DFT results

diffusion of P along the fcc Cu Σ5 (310)[001] symmetric tilt GB by RPBE (remark: the same calculation in r2SCAN missed its lab check) => solute segregation energy from the preferred site in bulk copper (negative for binding) -0.65 eV